DFT results

With r2SCAN+rVV10, we obtain for the (310) surface of SrAu2Bi4 in P42/mnm a specific surface energy of 0.51 J/m2.
Calculations on the (11-20) surface of PrNiZn in P-62m (no spin) with r²SCAN yield a specific surface energy of 1.16 J/m2.
With r²SCAN, we obtain for a (10-2)-oriented surface of As2O7SrZn in P21/c, #14 a specific surface energy of 0.66 J/m2.
Calculations on a (110)-oriented surface of Mo2O6Ta in P42/mnm, #136 with r²SCAN yield a specific surface energy of 1.20 J/m2.